DFT results

ZnGaAsS (R3m, No. 160) / r2SCAN+rVV10 / energy of formation -0.67 eV per atom